With hybrid DFT (HSE06), we obtain for the (11-20) face of Sc₄NiCu₂Ga in #166 (6.8 Å thin film) a density of states within about 0.2 eV of the Fermi level of 0.548 states/eV per atom. Calculations on the (1 0 0) face of Sc₅AsTe₅ in #12 (18.1 Å thin film) with DFT (r2SCAN) yield a density of states within about 0.2 eV of the Fermi level of 0.527 states/eV per atom. Calculations on a nanosheet of ZrVS₂Se₂ in #10 (1-layer-thick film) with rev-vdW-DF2 yield a density of states within about 0.2 eV of the Fermi level of 0.537 states/eV per atom, a spin polarisation near the Fermi level of 75.28 % and a largest spin moment on one atom of 1.067 μB. Calculations on the (1 1 0) face of MgInSnBi in #99 (9.7 Å thin film) with r2SCAN+SOC (remark: doubtful) yield a density of states within about 0.2 eV of the Fermi level of 0.401 states/eV per atom. With DFT (r2SCAN), we obtain for In₅P₂Sb₃ in #71 a density of states within about 0.2 eV of the Fermi level of 0.505 states/eV per atom. Calculations on LaZnAsN in #160 with DFT (PBEsol) yield a density of states within about 0.2 eV of the Fermi level of 0.844 states/eV per atom, a mean Fermi velocity of 2.615 10⁵ m/s, a shear modulus (Hill average) of 22.63 GPa, a Young's modulus (Hill average) of 61.99 GPa, an elastic constant C11 of 117.0 GPa and an elastic constant C12 of 90.55 GPa. Calculations on Ti₄RhAg in #123 with r2SCAN+rVV10 yield a density of states within about 0.2 eV of the Fermi level of 0.542 states/eV per atom. With HSEsol, we obtain for the (0001) surface of Ti2V4W3 in P-3m1 (8.0 Å film) a density of states within about 0.2 eV of the Fermi level of 0.753 states/eV per atom. With DFT (r2SCAN), we obtain for In4GaTe5 in Immm (remark: doubtful) a density of states within about 0.2 eV of the Fermi level of 0.443 states/eV per atom. With DFT (r2SCAN), we obtain for the (1 0 0) face of ZrMo₄ in #87 (10.7 Å thin film) a density of states within about 0.2 eV of the Fermi level of 0.840 states/eV per atom. With v2-sregTM, we obtain for the (0 0 1) face of SrCaAg₃ in #63 (9.3 Å thin film) a density of states within about 0.2 eV of the Fermi level of 0.527 states/eV per atom. Calculations on the (1 1 0) face of Co₃CuAl₄ in #123 (6.0 Å thin film) with DFT-LDA yield a density of states within about 0.2 eV of the Fermi level of 0.782 states/eV per atom. Calculations on the (1 0 0) face of Mg₂Ir₂Si in #127 (12.2 Å thin film) with TM yield a density of states within about 0.2 eV of the Fermi level of 0.430 states/eV per atom. Calculations on a nanosheet of AgSb₂Te₄ in #166 (1-layer-thick film) with HSE06+D3(BJ) yield a density of states within about 0.2 eV of the Fermi level of 0.384 states/eV per atom. Calculations on the (1 0 0) face of SrRh₂Sn₂ in #129 (4.5 Å thin film) with optPBE-vdW yield a density of states within about 0.2 eV of the Fermi level of 0.513 states/eV per atom. Calculations on the (1 1 0) face of Y₂CuGa in #123 (12.1 Å thin film) with hybrid DFT (HSE06) yield a density of states within about 0.2 eV of the Fermi level of 0.566 states/eV per atom. With DFT (r2SCAN), we obtain for the (0 1 0) face of Zr₃S in #63 (15.0 Å thin film) a density of states within about 0.2 eV of the Fermi level of 0.911 states/eV per atom. Calculations on a (001) thin film of Co₂PtNi₂ (~8 Å thick ({110} of the parent tetragonal lattice)) with HISS (remark: doubtful: the run may have ended in a false, metastable or unconverged electronic or spin state) yield a density of states within about 0.2 eV of the Fermi level of 0.248 states/eV per atom, a spin polarisation near the Fermi level of -14.27 % and a largest spin moment on one atom of 2.347 μB. Calculations on the (11-20) face of Ba₅Sr₂ in #166 (10.2 Å thin film) with DFT (r2SCAN) yield a density of states within about 0.2 eV of the Fermi level of 1.271 states/eV per atom. With optB88-vdW, we obtain for the (1 1 0) face of FePt₅Zn₄ in #123 (7.9 Å thin film) a density of states within about 0.2 eV of the Fermi level of 0.485 states/eV per atom, a spin polarisation near the Fermi level of -38.41 % and a largest spin moment on one atom of 3.133 μB. With SG4, we obtain for the (110) surface of Ta2MoCo in P4/mmm (8.9 Å film) a density of states within about 0.2 eV of the Fermi level of 0.832 states/eV per atom. With DFT (r2SCAN), we obtain for the (1 1 0) face of HfRuCoAl in #216 (6.5 Å thin film) a density of states within about 0.2 eV of the Fermi level of 0.715 states/eV per atom. With DFT (r2SCAN), we obtain for the (1 0 1) face of Sc₄Co in #87 (5.9 Å thin film) a density of states within about 0.2 eV of the Fermi level of 1.216 states/eV per atom. With hybrid DFT (HSE06), we obtain for Ta₄NbC₄ in #87 a density of states within about 0.2 eV of the Fermi level of 0.279 states/eV per atom.